With OFR2, we obtain for Ba3CaRu2Se9 (P-3m1) a mean density of states in a window of roughly ±0.4 eV centred on E_F of 0.836 states/eV per atom.

Calculations on Ag₃RhSr₄ (R3̄m) with HSE06 yield a mean density of states in a window of roughly ±0.2 eV centred on E_F of 0.458 states/eV per atom, a modulus of rigidity (Hill average) of 14.94 GPa, a polycrystalline Young's modulus (Hill) of 38.68 GPa, an elastic modulus C11 of 49.07 GPa, an elastic modulus C12 of 24.00 GPa and an elastic modulus C13 of 20.01 GPa.

Calculations on SnBe₂GePAs₃ (P1) with N12 (remark: doubtful: it includes the strain energy of another functional's geometry) yield a formation enthalpy of -0.15 eV per atom.

With r²SCAN, we obtain for ZrTiO4 (Pmmm) (-2.4% uniaxial strain along [010]) (remark: doubtful) an electron band mass of 0.96 mₑ.

With HSE06, we obtain for TiTaMoCo (F-43m) (remark: without LO-TO splitting) a top zone-centre optical mode of 268 cm-1.

With r²SCAN, we obtain for Au₇Cr₃ (C2/m) (remark: not the ground state) a formation enthalpy of -0.04 eV per atom.

Calculations on Nb₁₁Ti (Immm) with r²SCAN yield a volumetric mass density of 8.270 g cm⁻³, an average distance from each atom to its closest neighbor of 2.832 Å, an a-axis lattice constant of 4.651 Å, a unit-cell parameter b of 9.356 Å, a cell parameter along the c axis of 9.873 Å and an average Ti-site bond length (8 nearest neighbors) of 2.866 Å.

With PBEsol, we obtain for AuNb (P4/mmm) (+2% equibiaxial strain in (001)) a mean density of states in a window of roughly ±0.2 eV centred on E_F of 0.782 states/eV per atom, a ⟨v_F⟩ of 5.422 10⁵ m/s, a total energy per atom referenced to zero strain of 5.087 meV per atom and an average of the two in-plane principal stresses (tension taken as positive) of 2.869 GPa.

Calculations on CsOsF6 (R-3m) with HSE06 yield an electron band mass of 5.30 mₑ.

Calculations on InGaAs2 (P3m1) with r²SCAN yield a formation enthalpy of -0.38 eV per atom.

With HSE06, we obtain for Ta₂Lu₃N₅O₂ (I4/mmm) a calculated VBM–CBM gap of 1.24 eV.

With BEEF-vdW, we obtain for CaSn2S3 (P-3m1) (at 4.5 GPa) a median optical excitation energy of 3.454 eV.

Calculations on In₃Fe₂Mn (P4/mmm) with PBEsol (remark: not the ground state) yield a polycrystalline longitudinal sound velocity of 4.219 km/s, a transverse elastic wave velocity in the polycrystal of 2.166 km/s and a Debye temperature Θ_D from the average sound velocity of 286.3 K.

With MS2, we obtain for Al₄CuRu (P4/mmm) a mean density of states in a window of roughly ±0.2 eV centred on E_F of 0.455 states/eV per atom.

With PET-OMat-S (machine-learned potential), we obtain for Sc₄S₃ (Cmmm) a bulk modulus K of 84 GPa.

Calculations on In₄P₃Bi (I4̄2m) with r²SCAN yield a volumetric mass density of 5.557 g cm⁻³, an average distance from each atom to its closest neighbor of 2.605 Å, an a-axis lattice constant of 6.112 Å, a cell parameter along the c axis of 12.18 Å and an average In-site bond length (4 nearest neighbors) of 2.648 Å.

With EAM (force field), we obtain for Ni₉Fe₇ (I4/mmm) (remark: not the ground state; doubtful: it relaxed to a cell whose proportions differ from the given one's by over 8%) a volume per atom of 11.3 Å³ per atom.

Calculations on H₂Mn₂O₃ (P3̄m1) with sX-LDA (remark: not the ground state; doubtful) yield a hole effective mass (harmonic mean over directions) of 1.294 mₑ.

With RS-DDH, we obtain for Zn₄CdMgTe₆ (P3m1) a calculated VBM–CBM gap of 1.86 eV.

With PBEsol, we obtain for In₃Al₃Rh₂ (Pmc2₁) (at 2 GPa) a volume per atom of 17.7 Å³ per atom.

With HSE12s, we obtain for VSiP (P4/nmm) a mean density of states in a window of roughly ±0.2 eV centred on E_F of 0.103 states/eV per atom.

With LDA, we obtain for NiMn₂Si (I4/mmm) a m_L (most magnetic element) of 0.011 μ_B, a Voigt-Reuss-Hill Poisson ratio ν_VRH of 0.325, a polycrystalline longitudinal sound velocity of 7.057 km/s, a transverse elastic wave velocity in the polycrystal of 3.591 km/s and a Debye temperature Θ_D from the average sound velocity of 546.4 K.

Calculations on CsSiH (P2₁/m) with r²SCAN yield a hole effective mass (harmonic mean over directions) of 0.975 mₑ.

Calculations on Cs₂SnF₆ (cesium hexafluorostannate) (Fm3̄m) with GW (G0W0@PBE) yield a calculated direct gap E_g,dir of 9.598 eV.